film of BaO2(001) on GeSb2Te4(0001)
functional: r2SCAN+rVV10
work of separation: 0.348 J/m²
shortest distance across: 3.37 Å
interface dipole: -0.220 eV

film of TiO2(100) [P4_2/mnm] on Ga4GeO8(001), coincidence cell 2
functional: r2SCAN+rVV10
work of separation: 1.37 J/m²
shortest distance across: 1.87 Å
interface dipole: -0.447 eV

Fm-3m NaBr(100) on R-3m CuAlO2(01-12)
functional: r2SCAN+rVV10
work of separation: 0.411 J/m²
shortest distance across: 2.64 Å
interface dipole: -0.386 eV

film of PdSe(001) on AlNbO4(001)
functional: r2SCAN+rVV10
work of separation: 0.453 J/m²
shortest distance across: 2.23 Å
interface dipole: 1.03 eV

film of ZnGeP2(110) on CuGaS2(110)
functional: r2SCAN+rVV10
work of separation: 1.71 J/m²
shortest distance across: 2.22 Å
interface dipole: -0.0209 eV

film of AgInS2(110) on IrP3(110)
functional: r2SCAN+rVV10
work of separation: 1.46 J/m²
shortest distance across: 2.34 Å
interface dipole: 0.932 eV

film of WC(10-10) on RhSi(100)
functional: r2SCAN+rVV10
work of separation: 3.49 J/m²
shortest distance across: 1.96 Å
contact potential: 0.755 eV

film of CuAu3(111) on hexagonal MoS2(0001)
functional: r2SCAN+rVV10
remark: this method failed a lab check: work of separation
work of separation: 0.677 J/m²

film of BaSnO3(110) on SiB3(110)
functional: r2SCAN+rVV10
work of separation: 2.71 J/m²
shortest distance across: 1.41 Å
interface dipole: -0.675 eV

Fm-3m TaC(100) on P-3m1 Ta2C(0001)
functional: r2SCAN+rVV10
work of separation: 4.15 J/m²
shortest distance across: 2.24 Å
contact potential: -1.39 eV

film of TaAs2(20-1) on BeTe(110)
functional: r2SCAN+rVV10
remark: this method failed a lab check: work of separation
work of separation: 0.592 J/m²

film of TiN(100) on BaZnF4(110), coincidence cell 2
functional: r2SCAN+rVV10
remark: this method failed a lab check: work of separation
work of separation: 0.893 J/m²

film of SrF2(111) on KZnF3(100), coincidence cell 4
functional: r2SCAN+rVV10
work of separation: 0.509 J/m²
shortest distance across: 2.09 Å
interface dipole: -0.762 eV

film of YAlO3(100) on Si2N2O(110)
functional: r2SCAN+rVV10
work of separation: 1.84 J/m²
shortest distance across: 1.66 Å
interface dipole: -0.315 eV

C2/c BiVO4(110) on C2/c Nb2O5(001)
functional: r2SCAN+rVV10
work of separation: 0.901 J/m²
shortest distance across: 2.02 Å
interface dipole: -1.20 eV

P63/mmc Hf(0001) on Fm-3m TaC(100)
functional: r2SCAN+rVV10
work of separation: 3.68 J/m²
shortest distance across: 2.25 Å
contact potential: 0.999 eV

film of Ag2F(10-10) on SnF4(001)
functional: r2SCAN+rVV10
remark: this method failed a lab check: work of separation
work of separation: 0.419 J/m²

Fm-3m LiBr(100) on Pm-3m CsPbCl3(100)
functional: r2SCAN+rVV10
work of separation: 0.335 J/m²
shortest distance across: 2.72 Å
interface dipole: 0.445 eV

film of NbGa3(101) on CaO(100), coincidence cell 2
functional: r2SCAN+rVV10
remark: this method failed a lab check: work of separation
work of separation: 0.832 J/m²

film of CrO2(110) on PdTe(10-10)
functional: r2SCAN+rVV10
work of separation: 0.731 J/m²
shortest distance across: 1.92 Å
contact potential: 1.15 eV

film of YGe(001) on SrO(100), coincidence cell 2
functional: r2SCAN+rVV10
remark: this method failed a lab check: work of separation
work of separation: 0.815 J/m²

film of WSe2(0001) on ScAlN2(100) [wurtzite (11-20)]
functional: r2SCAN+rVV10
work of separation: 0.510 J/m²
shortest distance across: 2.95 Å
interface dipole: 0.571 eV

film of MgCl2(0001) on KHgF3(100), coincidence cell 2
functional: r2SCAN+rVV10
work of separation: 0.265 J/m²
shortest distance across: 2.94 Å
interface dipole: -0.545 eV

film of GaP(110) on La2Si2O7(011)
functional: r2SCAN+rVV10
work of separation: 0.836 J/m²
shortest distance across: 1.96 Å
interface dipole: 2.87 eV

P63mc CdSe(10-10) on C2/m As2Te3(001)
functional: r2SCAN+rVV10
work of separation: 0.355 J/m²
shortest distance across: 2.63 Å
interface dipole: 0.539 eV

film of Ti(0001) on tetragonal ZrO2(001)
functional: r2SCAN+rVV10
remark: this method failed a lab check: work of separation
work of separation: 3.34 J/m²

Fm-3m SrF2(110) on F-43m AlAs(110)
functional: r2SCAN+rVV10
work of separation: 1.10 J/m²
shortest distance across: 1.81 Å
interface dipole: -3.27 eV

film of InGaZnO4(11-20) on PbSe(111)
functional: r2SCAN+rVV10
work of separation: 0.547 J/m²
shortest distance across: 2.31 Å
interface dipole: 0.647 eV

film of Rh(111) on MnGa(101)
functional: r2SCAN+rVV10
work of separation: 4.60 J/m²
shortest distance across: 2.56 Å
contact potential: 0.594 eV